DFT results

We ran r2SCAN + T-matrix and Boltzmann transport on S on C's site in 4H-SiC [P63mc] (4H polytype, hexagonal (h) C site, neutral, 1e20 defects/cm³, averaged over directions) (remark: this method missed its lab check) and found that its lattice thermal conductivity at 200 K is 454 W/(m K), its lattice thermal conductivity at 400 K is 170 W/(m K) and its lattice thermal conductivity at 600 K is 110 W/(m K).